First-principles data

Zr$_{3}$AlN$_{2}$ (P6$_{3}$/mmc, no. 194), substitutional Nb impurity at the Zr site (6-fold site), substitution level 1/24 by PET-OMat-S (machine-learned potential) -> energy of substitution 1.63 eV
BaLa$_{4}$FeCu$_{4}$O$_{13}$ (P4/m, no. 83), neutral Cu antisite on the La site, simulation box of 46 atoms by r²SCAN (remark: doubtful) -> DOS within ~0.4 eV of E$_{F}$ 0.167 states/eV per atom, near-E$_{F}$ spin polarization 3.60 %, total magnetization of the cell 8.508 μB, largest local magnetic moment (spin contribution) 3.770 μB
B2 RuAl (Pm-3m) by r²SCAN -> DOS within ~0.4 eV of E$_{F}$ 0.728 states/eV per atom
Au6GeBi2 (P-3m1), (0001) surface, 5.8 Å film by HSE03 -> calculated bandgap 0.00 eV
SrCa$_{3}$Zn (010) (Cm, no. 8), 8.2 Å slab by HSE06 -> E$_{vac}$ − E$_{F}$ 2.73 eV
Sc$_{5}$GeSe$_{3}$S$_{2}$ (Cm, no. 8) by PBEsol -> formation energy from the elements -1.70 eV/atom
CaSiN2 (I-42d), (110) surface, 7.4 Å film by LDA -> ionization potential 4.41 eV
Ti$_{12}$InSn$_{3}$ (Pmmm, no. 47), neutral Ti vacancy defect (site 4 of 5), pure-element reservoirs, 32-atom supercell by PET-OMAD-S (machine-learned potential) -> energy of formation 1.70 eV